Relaxed structures from a DFT study of these cases:
- the reaction Sc* + F* + iPrOH(g) → Sc(OiPr)* + HF(g) at a top Sc atom (originally bonded to 5 F) on ScF3(100) at its fivefold site
- the reaction Sc(OiPr)* + 2 F* → Sc vacancy + ScF2(OiPr)(g) at a top Sc atom (originally bonded to 5 F) on ScF3(100) at its fivefold site
- the reaction Sc* + 3 F* → Sc vacancy + ScF3(g) at a top Sc atom (originally bonded to 5 F) on ScF3(100) at its fivefold site
- the reaction Sc* + 3 F* + iPrOH(g) → Sc vacancy + ScF2(OiPr)(g) + HF(g) at a top Sc atom (originally bonded to 5 F) on ScF3(100) at its fivefold site
- the etch reaction ScF3(s) + iPrOH(g) → ScF2(OiPr)(g) + HF(g) of bulk ScF3 (Pm-3m)
- a top Sc atom (originally bonded to 5 F) carrying 1 OiPr (the surface has 1 F fewer) on ScF3(100) at its fivefold site

They can include metastable forms and reference structures, such as a clean host or a free molecule. Learned potentials proposed many of the starting structures, and made any amorphous part.

A slab (C3F89H7OSc30), relaxed in r2SCAN+rVV10 with the first 35 atoms held:
130
Lattice="12.7155 0 0 0 12.7155 0 0 0 32.5" pbc="T T F"
F 8.837 1.39 6.002
F 1.21 3.934 6.002
F 6.298 6.477 6
F 11.379 9.02 6.001
F 3.749 11.561 6.002
Sc 8.912 1.263 7.825
Sc 1.282 3.806 7.824
Sc 6.368 6.349 7.822
Sc 11.455 8.892 7.823
Sc 3.825 11.435 7.824
F 10.866 0.598 7.906
F 0.639 1.844 7.917
F 3.237 3.141 7.907
F 5.725 4.387 7.915
F 8.323 5.684 7.906
F 10.812 6.931 7.918
F 0.694 8.227 7.903
F 3.183 9.474 7.919
F 5.78 10.771 7.904
F 8.268 12.017 7.918
F 4.487 0.663 8.087
F 6.963 1.904 8.101
F 9.573 3.205 8.089
F 12.049 4.447 8.099
F 1.943 5.748 8.091
F 4.419 6.989 8.096
F 7.029 8.292 8.088
F 9.506 9.533 8.1
F 12.117 10.835 8.087
F 1.877 12.076 8.102
Sc 0.005 0.001 8.293
Sc 5.091 2.544 8.293
Sc 10.177 5.087 8.293
Sc 2.548 7.63 8.292
Sc 7.634 10.173 8.293
F 9.004 1.145 9.982
F 1.385 3.675 9.97
F 6.436 6.217 9.969
F 11.525 8.793 9.97
F 3.882 11.328 9.976
F 12.623 0.136 10.213
F 4.96 2.696 10.21
F 10.068 5.222 10.202
F 2.478 7.77 10.207
F 7.561 10.321 10.205
Sc 8.894 1.264 11.94
F 6.972 1.877 11.86
Sc 1.291 3.802 11.921
F 12.078 4.416 11.905
Sc 6.377 6.343 11.92
Sc 11.459 8.893 11.924
Sc 3.815 11.434 11.93
F 4.424 0.645 12.016
F 9.528 3.183 12.031
F 1.911 5.722 11.981
F 4.453 6.962 11.985
F 6.986 8.266 11.956
F 9.532 9.506 12
F 12.059 10.82 12.014
F 1.889 12.045 12.002
F 0.679 1.895 12.196
F 5.758 4.438 12.215
F 8.282 5.732 12.22
F 10.852 6.985 12.161
F 0.653 8.281 12.203
F 3.217 9.523 12.206
F 5.726 10.827 12.197
F 8.3 12.062 12.212
F 10.802 0.662 12.267
Sc 5.108 2.528 12.269
F 3.194 3.192 12.298
Sc 10.197 5.075 12.253
Sc 2.56 7.614 12.268
Sc 7.634 10.158 12.259
Sc 12.712 12.713 12.281
F 8.637 1.439 13.986
F 1.084 3.996 13.963
F 6.303 6.517 13.981
F 11.394 9.007 13.989
F 3.745 11.568 13.994
F 5.396 2.342 14.217
F 10.324 5.027 14.203
F 2.621 7.475 14.222
F 7.649 9.986 14.21
F 0.058 12.612 14.238
F 3.193 3.145 15.717
Sc 8.826 1.289 15.918
Sc 1.327 3.795 15.859
Sc 6.395 6.348 15.891
Sc 11.469 8.899 15.904
Sc 3.797 11.435 15.909
F 8.274 12.074 16
F 10.729 0.631 16.141
F 0.698 1.932 16.145
F 9.582 3.134 16.134
F 5.797 4.465 16.09
F 8.272 5.716 16.078
F 0.625 8.242 16.097
F 3.213 9.545 16.091
F 10.87 7.025 16.163
F 9.6 9.49 16.237
F 5.673 10.792 16.153
F 4.449 0.562 16.264
Sc 5.116 2.521 16.322
F 12.191 4.422 16.29
Sc 10.236 5.065 16.335
F 1.979 5.616 16.309
F 4.537 6.944 16.283
F 7.011 8.186 16.311
Sc 7.643 10.151 16.338
F 12.085 10.742 16.293
F 1.943 12.033 16.298
Sc 12.685 0.007 16.385
Sc 2.576 7.595 16.369
O 7.084 1.865 16.792
H 8.586 1.305 18.124
F 4.533 2.818 18.051
F 12.636 0.11 18.212
C 7.53 1.697 18.165
F 10.103 5.112 18.168
F 2.512 7.748 18.192
F 7.647 10.299 18.17
H 6.696 12.422 18.338
H 8.194 3.752 18.352
C 6.709 0.648 18.884
C 7.587 3.026 18.89
H 5.692 1.017 19.021
H 6.574 3.407 19.021
H 7.14 0.453 19.866
H 8.033 2.887 19.875

A slab (C3F89H7OSc30), relaxed in r2SCAN+rVV10 with the first 35 atoms held:
130
Lattice="12.7155 0 0 0 12.7155 0 0 0 32.5" pbc="T T F"
F 8.837 1.39 6.002
F 1.21 3.934 6.002
F 6.298 6.477 6
F 11.379 9.02 6.001
F 3.749 11.561 6.002
Sc 8.912 1.263 7.825
Sc 1.282 3.806 7.824
Sc 6.368 6.349 7.822
Sc 11.455 8.892 7.823
Sc 3.825 11.435 7.824
F 10.866 0.598 7.906
F 0.639 1.844 7.917
F 3.237 3.141 7.907
F 5.725 4.387 7.915
F 8.323 5.684 7.906
F 10.812 6.931 7.918
F 0.694 8.227 7.903
F 3.183 9.474 7.919
F 5.78 10.771 7.904
F 8.268 12.017 7.918
F 4.487 0.663 8.087
F 6.963 1.904 8.101
F 9.573 3.205 8.089
F 12.049 4.447 8.099
F 1.943 5.748 8.091
F 4.419 6.989 8.096
F 7.029 8.292 8.088
F 9.506 9.533 8.1
F 12.117 10.835 8.087
F 1.877 12.076 8.102
Sc 0.005 0.001 8.293
Sc 5.091 2.544 8.293
Sc 10.177 5.087 8.293
Sc 2.548 7.63 8.292
Sc 7.634 10.173 8.293
F 8.961 1.126 9.982
F 1.323 3.693 9.972
F 6.429 6.245 9.974
F 11.511 8.74 9.969
F 3.904 11.312 9.971
F 12.638 0.165 10.201
F 5.032 2.679 10.205
F 10.129 5.269 10.211
F 2.469 7.762 10.209
F 7.553 10.326 10.211
Sc 8.917 1.274 11.941
F 9.525 3.196 11.873
Sc 1.274 3.797 11.925
Sc 6.362 6.354 11.928
Sc 11.445 8.882 11.921
F 12.07 10.807 11.926
Sc 3.824 11.43 11.923
F 4.44 0.638 11.992
F 6.985 1.874 12.026
F 12.069 4.425 12.031
F 1.888 5.722 12.001
F 4.436 6.961 11.996
F 6.973 8.279 12.013
F 9.521 9.498 11.965
F 1.903 12.045 11.95
F 10.82 0.642 12.217
F 0.664 1.89 12.202
F 3.183 3.193 12.163
F 5.757 4.442 12.193
F 8.271 5.747 12.208
F 0.634 8.27 12.209
F 3.21 9.521 12.201
F 5.731 10.825 12.227
F 8.301 12.084 12.248
Sc 5.091 2.534 12.26
Sc 10.168 5.064 12.273
F 10.834 6.977 12.285
Sc 2.543 7.615 12.273
Sc 7.642 10.173 12.276
Sc 0.01 12.691 12.253
F 8.914 1.571 13.99
F 1.237 3.918 13.991
F 6.28 6.485 13.992
F 11.382 9.149 13.962
F 3.718 11.575 13.985
F 5.071 2.444 14.213
F 10.121 4.732 14.222
F 2.589 7.499 14.231
F 7.738 10.063 14.232
F 0.125 12.54 14.2
F 10.803 6.968 15.721
Sc 8.937 1.338 15.924
Sc 1.263 3.785 15.905
Sc 6.347 6.371 15.907
Sc 11.417 8.847 15.859
Sc 3.817 11.425 15.898
F 10.809 0.616 15.991
F 0.661 1.902 16.125
F 7.009 1.852 16.146
F 5.733 4.482 16.119
F 8.204 5.702 16.135
F 0.562 8.201 16.138
F 3.201 9.544 16.11
F 5.695 10.806 16.08
F 3.127 3.154 16.161
F 12.121 4.391 16.242
F 12.077 10.696 16.248
F 8.332 12.136 16.16
F 4.43 0.561 16.277
Sc 5.086 2.521 16.345
Sc 10.161 5.054 16.329
F 1.899 5.63 16.292
F 4.49 6.952 16.295
F 6.985 8.218 16.26
F 9.59 9.451 16.337
F 1.965 12.014 16.302
Sc 0.001 12.65 16.331
Sc 2.528 7.6 16.38
Sc 7.656 10.194 16.377
O 9.515 3.081 16.796
H 9.061 1.544 18.13
F 10.319 5.685 18.059
F 12.604 0.051 18.162
F 5.106 2.618 18.181
C 9.388 2.622 18.169
F 2.483 7.726 18.205
F 7.533 10.276 18.201
H 11.48 2.09 18.319
H 7.347 3.323 18.381
C 10.726 2.639 18.879
C 8.301 3.381 18.902
H 11.044 3.671 19.028
H 8.604 4.423 19.014
H 10.631 2.163 19.856
H 8.162 2.956 19.897

A slab (C3F89H7OSc30), relaxed in r2SCAN+rVV10 with the first 35 atoms held:
130
Lattice="12.7155 0 0 0 12.7155 0 0 0 32.5" pbc="T T F"
F 8.837 1.39 6.002
F 1.21 3.934 6.002
F 6.298 6.477 6
F 11.379 9.02 6.001
F 3.749 11.561 6.002
Sc 8.912 1.263 7.825
Sc 1.282 3.806 7.824
Sc 6.368 6.349 7.822
Sc 11.455 8.892 7.823
Sc 3.825 11.435 7.824
F 10.866 0.598 7.906
F 0.639 1.844 7.917
F 3.237 3.141 7.907
F 5.725 4.387 7.915
F 8.323 5.684 7.906
F 10.812 6.931 7.918
F 0.694 8.227 7.903
F 3.183 9.474 7.919
F 5.78 10.771 7.904
F 8.268 12.017 7.918
F 4.487 0.663 8.087
F 6.963 1.904 8.101
F 9.573 3.205 8.089
F 12.049 4.447 8.099
F 1.943 5.748 8.091
F 4.419 6.989 8.096
F 7.029 8.292 8.088
F 9.506 9.533 8.1
F 12.117 10.835 8.087
F 1.877 12.076 8.102
Sc 0.005 0.001 8.293
Sc 5.091 2.544 8.293
Sc 10.177 5.087 8.293
Sc 2.548 7.63 8.292
Sc 7.634 10.173 8.293
F 9.009 1.139 9.991
F 1.388 3.677 9.969
F 6.429 6.213 9.972
F 11.53 8.799 9.969
F 3.898 11.329 9.972
F 12.603 0.136 10.211
F 4.957 2.694 10.21
F 10.07 5.22 10.201
F 2.481 7.763 10.207
F 7.554 10.339 10.204
F 6.989 1.916 11.844
Sc 1.299 3.804 11.92
F 12.1 4.459 11.911
Sc 6.383 6.347 11.925
F 7.025 8.258 11.923
Sc 11.46 8.895 11.923
Sc 3.817 11.438 11.925
F 4.468 0.634 12.032
Sc 8.898 1.266 11.953
F 9.58 3.171 12.025
F 1.955 5.711 11.986
F 4.471 7.001 12.005
F 9.547 9.551 11.986
F 12.1 10.808 12.027
F 1.903 12.087 11.955
F 10.815 7.001 12.143
F 0.645 1.91 12.187
F 5.726 4.457 12.22
Sc 10.204 5.077 12.25
F 8.276 5.695 12.218
F 0.642 8.247 12.204
F 3.183 9.537 12.191
F 5.715 10.795 12.219
F 8.265 12.076 12.24
Sc 0.003 -0.001 12.275
F 10.794 0.625 12.291
Sc 5.118 2.532 12.268
F 3.191 3.157 12.295
Sc 2.562 7.617 12.269
Sc 7.635 10.158 12.253
F 8.619 1.498 13.987
F 1.108 3.987 13.964
F 6.34 6.536 13.995
F 11.378 8.988 13.992
F 3.685 11.563 13.985
F 5.425 2.373 14.217
F 10.34 5.062 14.2
F 2.615 7.49 14.224
F 7.651 9.89 14.193
F 0.127 12.604 14.229
F 3.215 3.143 15.741
F 8.238 12.069 15.773
Sc 8.839 1.275 15.915
Sc 1.348 3.794 15.861
Sc 6.41 6.368 15.907
Sc 11.463 8.896 15.908
Sc 3.792 11.439 15.897
F 10.743 0.593 16.018
F 9.632 3.123 16.074
F 8.28 5.71 16.087
F 0.613 8.222 16.108
F 3.174 9.561 16.104
F 5.652 10.737 16.088
F 4.523 0.543 16.197
F 0.7 1.938 16.151
F 5.781 4.495 16.151
F 10.849 7.032 16.203
Sc 5.154 2.514 16.322
F 12.215 4.443 16.279
Sc 10.247 5.053 16.327
F 2.008 5.614 16.304
F 4.551 6.986 16.264
F 9.603 9.518 16.258
Sc 7.638 10.179 16.296
F 12.116 10.733 16.274
Sc 12.691 0.007 16.364
Sc 2.576 7.6 16.368
F 7.041 8.193 16.4
F 1.962 12.07 16.352
O 7.131 1.902 16.839
H 8.71 0.053 18.092
F 4.54 2.65 18.058
F 7.67 10.598 18.093
F 12.508 0.136 18.184
H 9.582 1.649 18.203
F 10.12 5.028 18.164
F 2.527 7.733 18.194
C 7.39 1.804 18.284
C 8.704 1.064 18.518
H 8.251 3.771 18.521
H 6.575 1.209 18.705
H 6.481 3.699 18.766
C 7.425 3.179 18.916
H 8.853 0.915 19.587
H 7.575 3.075 19.993

A slab (C3F89H7OSc30), relaxed in r2SCAN+rVV10 with the first 35 atoms held:
130
Lattice="12.7155 0 0 0 12.7155 0 0 0 32.5" pbc="T T F"
F 8.837 1.39 6.002
F 1.21 3.934 6.002
F 6.298 6.477 6
F 11.379 9.02 6.001
F 3.749 11.561 6.002
Sc 8.912 1.263 7.825
Sc 1.282 3.806 7.824
Sc 6.368 6.349 7.822
Sc 11.455 8.892 7.823
Sc 3.825 11.435 7.824
F 10.866 0.598 7.906
F 0.639 1.844 7.917
F 3.237 3.141 7.907
F 5.725 4.387 7.915
F 8.323 5.684 7.906
F 10.812 6.931 7.918
F 0.694 8.227 7.903
F 3.183 9.474 7.919
F 5.78 10.771 7.904
F 8.268 12.017 7.918
F 4.487 0.663 8.087
F 6.963 1.904 8.101
F 9.573 3.205 8.089
F 12.049 4.447 8.099
F 1.943 5.748 8.091
F 4.419 6.989 8.096
F 7.029 8.292 8.088
F 9.506 9.533 8.1
F 12.117 10.835 8.087
F 1.877 12.076 8.102
Sc 0.005 0.001 8.293
Sc 5.091 2.544 8.293
Sc 10.177 5.087 8.293
Sc 2.548 7.63 8.292
Sc 7.634 10.173 8.293
F 8.904 1.179 9.981
F 1.335 3.696 9.976
F 6.419 6.22 9.972
F 11.519 8.803 9.972
F 3.825 11.339 9.973
F 0.037 0.091 10.216
F 5.064 2.678 10.215
F 10.09 5.206 10.207
F 2.468 7.765 10.209
F 7.595 10.312 10.201
Sc 8.907 1.259 11.944
Sc 1.272 3.81 11.93
Sc 6.355 6.348 11.924
Sc 11.445 8.897 11.926
Sc 3.813 11.443 11.927
F 4.397 0.661 11.968
F 10.832 0.68 11.997
F 9.479 3.2 12.042
F 12.055 4.394 11.999
F 1.859 5.742 12.012
F 4.424 6.945 11.991
F 6.955 8.273 11.958
F 9.518 9.496 12.007
F 12.051 10.823 12.04
F 6.982 1.855 12.122
F 5.732 10.839 12.1
F 0.69 1.894 12.219
F 3.19 3.228 12.185
F 5.767 4.435 12.227
F 8.268 5.763 12.211
F 10.855 6.982 12.151
F 0.641 8.305 12.208
F 3.214 9.53 12.199
F 1.885 12.037 12.175
F 8.304 12.06 12.213
Sc 12.699 0.004 12.289
Sc 5.084 2.534 12.284
Sc 10.171 5.084 12.265
Sc 2.542 7.627 12.274
Sc 7.623 10.16 12.256
F 9.099 1.286 14
F 1.215 3.942 13.998
F 6.271 6.525 13.988
F 11.351 8.996 13.993
F 3.941 11.554 13.975
F 12.418 0.015 14.248
F 5.078 2.398 14.242
F 10.268 5.065 14.219
F 2.604 7.539 14.232
F 7.605 9.992 14.207
F 1.882 12.069 15.829
Sc 8.955 1.238 15.942
Sc 1.269 3.824 15.914
Sc 6.33 6.362 15.9
Sc 11.412 8.912 15.909
Sc 3.765 11.469 15.883
F 8.255 12.073 15.981
F 0.607 1.962 16.125
F 9.493 3.165 16.124
F 5.74 4.473 16.084
F 8.211 5.752 16.101
F 0.573 8.274 16.102
F 5.633 10.803 16.143
F 3.131 3.174 16.172
F 10.816 7.043 16.204
F 3.152 9.6 16.169
F 7.054 1.838 16.258
F 12.125 4.436 16.292
Sc 10.156 5.087 16.349
F 1.889 5.675 16.272
F 4.475 6.963 16.291
F 6.948 8.201 16.318
F 9.547 9.506 16.253
Sc 7.579 10.169 16.338
F 12.035 10.756 16.293
Sc 12.675 0.011 16.37
F 4.385 0.575 16.365
Sc 5.106 2.519 16.386
Sc 2.522 7.639 16.381
O 10.695 0.654 16.817
H 9.125 1.051 18.13
F 0.555 12.631 18.116
C 10.212 0.759 18.184
F 5.106 2.688 18.209
F 10.066 5.078 18.185
F 2.439 7.723 18.207
F 7.591 10.342 18.168
H 9.74 11.366 18.311
H 10.849 2.818 18.414
C 10.921 1.865 18.936
C 10.254 12.133 18.887
H 11.968 1.594 19.073
H 11.291 11.846 19.056
H 10.466 1.99 19.919
H 9.753 12.209 19.853

A molecule (C3F2H7OSc), relaxed in r2SCAN+rVV10:
14
C3F2H7OSc
Sc 0.562 -1.823 1.94
F 2.066 -1.863 3.028
F -0.847 -2.986 2.267
O 0.468 -0.612 0.538
C 0.339 0.306 -0.523
C -0.005 1.677 0.035
C -0.704 -0.188 -1.51
H 1.312 0.367 -1.03
H 0.752 2.002 0.749
H -0.972 1.642 0.542
H -0.064 2.417 -0.766
H -1.679 -0.255 -1.023
H -0.439 -1.177 -1.887
H -0.787 0.492 -2.36
